Calculations on MgO (Fm-3m) (in shear on (001) along [110], other stresses relaxed) with HSE06 on r2SCAN geometries (remark: on a coarse k-mesh that may miss the band edges) yield a band-gap energy at the highest point of the r2SCAN stress–strain curve of 5.04 eV. Calculations on decohesion between adjacent (311) planes in CaF<sub>2</sub> (calcium difluoride) (Fm-3m) (CaF2-type, non-planar cut with the two halves interlocked by 0.82 Å, each terminated by fluorine) with r²SCAN (remark: this cut was chosen for its relaxed work, and a flat one may break fewer bonds; on a k-mesh that may miss the band edges) yield a calculated bandgap at a rigid opening displacement of 1.05 Å of 6.22 eV, a calculated bandgap at a rigid opening displacement of 1.4 Å of 5.84 eV, a calculated bandgap at a rigid opening displacement of 1.9 Å of 5.60 eV, a calculated bandgap at a rigid opening displacement of 2.6 Å of 5.59 eV and a calculated bandgap at a rigid opening displacement of 3.6 Å of 5.74 eV. With HSE06 on r2SCAN geometries, we obtain for AlN (P63mc) (wurtzite structure, under a constant hydrostatic pressure of 4 GPa, in tension along [2-1-10], other stresses relaxed, stress and strain counted from the hydrostatic state) (remark: on a coarse k-mesh that may miss the band edges) a band-gap energy at the highest point of the r2SCAN stress–strain curve of 4.62 eV. With HSE06 on r2SCAN geometries, we obtain for Si (elemental silicon) (Fd-3m) (pure shear stress on the (111) plane in the [11-2] direction) (remark: on a coarse k-mesh that may miss the band edges) a band-gap energy at the highest point of the r2SCAN stress–strain curve of 0.00 eV. With HSE06 on r2SCAN geometries, we obtain for an ordered alloy formed by replacing 1 out of every 8 In atoms with Sc in InP (indium monophosphide) (F-43m) (electrically neutral F-43m cell of In<sub>7</sub>ScP<sub>8</sub>, tensile test along [111], fully relaxed apart from the imposed strain) (remark: on a coarse k-mesh that may miss the band edges) an energy gap E<sub>g</sub> at the strain where the r2SCAN stress is largest (top of the filled states to bottom of the empty states, vanishing if the solute adds free electrons or holes) of 0.39 eV. With dielectric-dependent range-separated hybrid r2SCAN, we obtain for free-standing monolayer MoS2 (2H) under 2% biaxial compression a calculated band gap of 3.01 eV. With r²SCAN, we obtain for Al<sub>2</sub>O<sub>3</sub> (aluminum(III) oxide) (R-3c) (corundum structure, uniaxial compression along [10-10], all other stress components relaxed) (remark: past the first instability in r2SCAN; on a coarse k-mesh that may miss the band edges) a band-gap energy at the highest point of the r2SCAN stress–strain curve of 2.18 eV. With HSE06 on r2SCAN geometries, we obtain for Ge (germanium) (Fd-3m) (under negative hydrostatic pressure) (remark: on a coarse k-mesh that may miss the band edges) a band-gap energy at the highest point of the r2SCAN stress–strain curve of 0.00 eV. With HSE, we obtain for the SnO<sub>2</sub> (rutile) (112)[1-10] STGB (remark: from thin grains and few k-points, so it can be tenths of an eV off) a calculated band gap of 2.44 eV, a highest occupied eigenvalue relative to the bulk VBM of 0.25 eV and a lowest empty level relative to the bottom of the bulk conduction band of -0.21 eV. With HSE06 on r2SCAN geometries, we obtain for an ordered alloy formed by replacing 1 out of every 6 Ga atoms with Al in GaN (gallium mononitride) (P6<sub>3</sub>mc) (wurtzite, charge-neutral Ga<sub>5</sub>AlN<sub>6</sub> supercell, space group P31m, uniaxial tension along [0001], other stress components relaxed) (remark: on a coarse k-mesh that may miss the band edges) an energy gap E<sub>g</sub> at the strain where the r2SCAN stress is largest (top of the filled states to bottom of the empty states, vanishing if the solute adds free electrons or holes) of 2.01 eV. Experimentally, undoped TaN (ε, hexagonal, P-62m) has a band gap of 0 eV (a metal, no gap). With PBEsol + non-self-consistent spin-orbit coupling on rescaled r2SCAN geometries, we obtain for a freestanding [10-10]-oriented nanowire, 0.46 nm in diameter, of TaN (tantalum(III) nitride) (P-6m2) (8 atoms/cell, cell formula Ta<sub>4</sub>N<sub>4</sub>) (remark: partly reconstructed from the ideal cut) a calculated band gap of 0.58 eV. With HSE, we obtain for free-standing monolayer PdS2 (pentagonal) a calculated band gap of 2.19 eV. Calculations on the Σ21 (4-21)[11-2] symmetric tilt grain boundary in diamond-cubic C with HSE (remark: from thin grains and few k-points, so it can be tenths of an eV off; the cell has a built-in field) yield a calculated band gap of 5.52 eV, a highest occupied eigenvalue relative to the bulk VBM of -0.23 eV and a lowest empty level relative to the bottom of the bulk conduction band of -0.07 eV. With r2SCAN+rVV10 + spin-orbit coupling, we obtain for free-standing monolayer ZrNCl (β) a calculated band gap of 2.19 eV. With HSE, we obtain for the (-113) twin boundary in monoclinic HfO2 (remark: from thin grains and few k-points, so it can be tenths of an eV off; may depend on the cell's size) a calculated band gap of 5.57 eV, a highest occupied eigenvalue relative to the bulk VBM of 0.24 eV and a lowest empty level relative to the bottom of the bulk conduction band of 0.13 eV. Calculations on LiTaO<sub>3</sub> (lithium metatantalate) (R3c) (LiNbO<sub>3</sub>-type crystal, [2-1-10] compressive loading, cell otherwise free to relax) with r²SCAN (remark: on a k-mesh that may miss the band edges) yield a calculated E<sub>gap</sub> (compressive strain = 10%) of 4.00 eV, a calculated E<sub>gap</sub> (compressive strain = 12%) of 3.91 eV, a calculated E<sub>gap</sub> (compressive strain = 14%) of 3.79 eV, a calculated E<sub>gap</sub> (compressive strain = 15.4%) of 3.74 eV, a calculated E<sub>gap</sub> (compressive strain = 16%) of 3.72 eV and a calculated E<sub>gap</sub> (compressive strain = 17%) of 3.70 eV.